At the HSE06 on r²SCAN geometries level, an O atom (bonded to 1 In, 1 Ga and 2 Zn; to 1 In, 1 Ga and 1 Zn without the defect; 3.95 Å from the defect) at an O vacancy (charge +2; the missing O was bonded to 1 In and 3 Zn; nearest metals Zn at 2.1 Å, In at 2.2 Å, Zn at 2.7 Å, Zn at 2.8 Å and Ga at 3.3 Å) in reduced-density amorphous InGaZnO4 (ρ = 5.53 g cm⁻³) (remark: such values missed their lab check; a learned potential made the glass) shows an oxygen-17 quadrupolar coupling C_Q of -2.83 MHz.